fcc lithium metal, (001) surface, 10.8 Å film; revPBE; surface energy per unit area 0.44 J m⁻²
LuAlO3 (R3c), (11-20) surface, 10.5 Å film; MACE-MPA-0 (machine-learned potential); surface energy per unit area 1.21 J m⁻²
Al₄Ba (I4/mmm), (100) surface, 11.3 Å film; WC (remark: doubtful: it includes the strain energy of another functional's geometry); surface energy per unit area 0.94 J m⁻²
Ir2SbAsS2 (P21), (001) surface, 17.7 Å film; PBEsol; surface energy per unit area 1.40 J m⁻²
rock-salt TiC (Fm-3m), (110) surface, 10.7 Å film; PBEsol (remark: doubtful: it includes the strain energy of another functional's geometry); surface energy per unit area 3.90 J m⁻² [expt.: TiC (Fm-3m): mean surface energy = 1.19 J/m² (face)]
W₂Ta (Fmmm), (001) surface, 13.5 Å film; EAM (force field); surface energy per unit area 2.52 J m⁻²
B2 CoTi (Pm-3m), (110) surface, 6.3 Å film; EAM (force field); surface energy per unit area 1.70 J m⁻²
NbZr₂CN₂ (Imm2), (010) surface, 9.0 Å film; LDA (remark: doubtful: it includes the strain energy of another functional's geometry); surface energy per unit area 1.79 J m⁻²
CoIrRu₂ (I4/mmm), (100) surface, 3.7 Å film; SevenNet-l3i5 (machine-learned potential); surface energy per unit area 1.89 J m⁻²
Hf₂CN (R3̄m), (112̄0) surface, 9.7 Å film; PBEsol; surface energy per unit area 3.57 J m⁻²
FeCo3 (Pm-3m), (111) surface, 4.0 Å film; LDA (remark: doubtful: it includes the strain energy of another functional's geometry); surface energy per unit area 2.85 J m⁻²
CuAl3 (R-3m), (11-20) surface, 5.7 Å film; PBEsol (remark: doubtful: it includes the strain energy of another functional's geometry); surface energy per unit area 1.29 J m⁻²
GaCaN (P4/nmm), (100) surface, 8.8 Å film; PET-MAD-S 1.6 (machine-learned potential); surface energy per unit area 1.18 J m⁻²
fluorite-type CoSi2 (Fm-3m), (110) surface, 9.4 Å film; PBE (remark: doubtful: it includes the strain energy of another functional's geometry); surface energy per unit area 1.70 J m⁻²
rocksalt sodium hydride, (110) surface, 6.8 Å film; PBEsol (remark: doubtful: it includes the strain energy of another functional's geometry); surface energy per unit area 0.49 J m⁻²
GaScN₂ (P3m1), (112̄0) surface, 8.4 Å film; PET-OMAD-S (machine-learned potential); surface energy per unit area 1.42 J m⁻²
Mn₂SSe (P3m1), (112̄0) surface, 8.0 Å film; PBEsol (remark: not the ground state); surface energy per unit area 0.46 J m⁻²
Fe₂RbAs₂ (I4/mmm), (101) surface, 3.6 Å film; SevenNet-0 (machine-learned potential); surface energy per unit area 0.92 J m⁻²
TaSi (P63/mmc), (0001) surface, 4.9 Å film; PBE (remark: doubtful: it includes the strain energy of another functional's geometry); surface energy per unit area 1.37 J m⁻²
Sn₂STe (Cm), (010) surface, 8.5 Å film; PET-OMat-S (machine-learned potential); surface energy per unit area 0.14 J m⁻²
CoSc₂ (I4/mcm), (101) surface, 10.5 Å film; r²SCAN (remark: doubtful: it includes the strain energy of another functional's geometry); surface energy per unit area 1.44 J m⁻²
InGaNAs (P3m1), (11-20) surface, 3.8 Å film; revPBE (remark: doubtful: it includes the strain energy of another functional's geometry); surface energy per unit area 0.29 J m⁻²
RbCsClI (R3m), (112̄0) surface, 7.7 Å film; PBEsol (remark: doubtful: it includes the strain energy of another functional's geometry); surface energy per unit area 0.17 J m⁻²
NbScC₂ (R3̄m), (112̄0) surface, 9.6 Å film; r²SCAN; surface energy per unit area 3.03 J m⁻²